Simulation summary

Q: What does PBE+D3(BJ) give for PdNiTe4 [P2/m, #10]?
A: The ΔH_f is -0.30 eV per atom.

Task: estimate the AM05 result for NiCuZn2 [Pmmm, #47].
Answer: mean density of states in a window of roughly ±0.2 eV centred on E_F 0.391 states/eV per atom, average band velocity magnitude at E_F 6.706 10⁵ m/s, VRH shear modulus G 49.96 GPa, E_Hill 135.0 GPa, Voigt-Reuss-Hill Poisson ratio ν_VRH 0.351 and aggregate compressional wave velocity V_P 4.965 km s⁻¹

Q: What does DFT-HSE06 give for LaYO3 [P3m1, #156] (uniaxial strain ε = -0.75% along [0001])?
A: The calculated E_g^dir is 5.926 eV.

Task: estimate the vdW-DF-cx result for Pb3Hg2Te5 [C2/m, #12] (remark: doubtful).
Answer: mean density of states in a window of roughly ±0.2 eV centred on E_F 0.190 states/eV per atom

Task: estimate the DFT-r2SCAN result for YGa2Al3N6 [P3m1, #156].
Answer: ΔH_f -1.18 eV per atom

Q: What does WC give for an atomically thin sheet of ordered GeS0.5Se0.5 (under an in-plane biaxial strain of +4%)?
A: The min. optical phonon freq. at Γ (imag. as negative) is 71.47 1/cm.

Task: estimate the DFT-PBE result for LaBiAl2O6 [P-3m1, #164] (remark: doubtful: it includes the strain energy of another functional's geometry).
Answer: ΔH_f -2.47 eV per atom

Task: estimate the DFT-HSE06 result for SnGe2Te3 [P3m1, #156].
Answer: calculated band-gap energy 0.57 eV